{"formula": "C6H10Cl4N4Sn", "sg": "P-1", "xc": "r²SCAN+D3(BJ)", "remark": "doubtful", "electron effective mass [m_e]": 3.26}
{"formula": "Mg2SeS", "sg": "Pmc21", "xc": "GGA-PBEsol", "electron effective mass [m_e]": 0.22}
{"formula": "InScZnO4", "sg": "R3m", "case": "-1% biaxial strain in the (0001) plane", "xc": "WC", "electron effective mass [m_e]": 0.26}
{"formula": "chalcopyrite CdP2Sn", "case": "(100)-plane biaxial strain: +1%", "xc": "r²SCAN", "electron effective mass [m_e]": 0.07, "lab value": "unstrained CdP2Sn (chalcopyrite, I-42d): electron mass = 0.036 m_e (300 K)"}
{"formula": "8H-CSi", "sg": "P63mc", "case": "(11-20)-plane biaxial strain: -2.4%", "xc": "GGA-PBEsol", "electron effective mass [m_e]": 0.37, "lab value": "unstrained CSi (α, P63mc): electron mass = 0.6 m_e (averaged effective mass)"}
{"formula": "AsGa4In3P6", "sg": "R3m", "case": "(0001)-plane biaxial strain: +2%", "xc": "r²SCAN", "electron effective mass [m_e]": 0.10}
{"formula": "CCl3F3Ge", "sg": "C2/m", "case": "keeping the CCl3F3Si lattice", "xc": "DFT-LDA", "remark": "doubtful", "electron effective mass [m_e]": 2.74}
{"formula": "KMgBiI6", "sg": "P312", "case": "at 3 GPa", "xc": "rSCAN", "electron effective mass [m_e]": 0.68}
{"formula": "F3O3Tl3W", "sg": "R3", "case": "at 4 GPa", "xc": "GGA-PBEsol", "electron effective mass [m_e]": 0.66}
{"formula": "AgF6Ru", "sg": "R-3", "case": "uniaxial [0001] strain of -2.4%", "xc": "GGA-PBEsol", "remark": "doubtful", "electron effective mass [m_e]": 1.38}
{"formula": "CsSnI2Br perovskite", "sg": "P4/mmm", "xc": "optB86b-vdW", "electron effective mass [m_e]": 0.08}
{"formula": "C6H4S4", "sg": "P21/c", "xc": "PBEsol+D3(BJ)", "remark": "doubtful", "electron effective mass [m_e]": 1.38}
{"formula": "Rh4Sb4SeS3", "sg": "R3", "xc": "r²SCAN", "electron effective mass [m_e]": 2.12}
{"formula": "AtCd4I7", "sg": "Cm", "xc": "r²SCAN", "remark": "doubtful", "electron effective mass [m_e]": 0.44}
{"formula": "Se2Sr2Te", "sg": "I4/mmm", "case": "at 3 GPa", "xc": "AM05", "electron effective mass [m_e]": 0.31}
{"formula": "F8Ga2Zr", "sg": "C2/m", "xc": "HSE", "electron effective mass [m_e]": 1.11}